[band alignment in G0W0 (on r2SCAN's bands)] Y2Pt2O7 (Fd-3m), (110) slab: ionisation energy by G0W0 at the most stable face = 6.45 eV, electron affinity by G0W0 = 3.31 eV
[band alignment in G0W0 (on r2SCAN's bands)] Cs2AgIn3F12 (R-3m), (0001) slab (remark: the crystal distorts in a learned potential): ionisation energy by G0W0 at the most stable face = 7.76 eV, electron affinity by G0W0 = 1.95 eV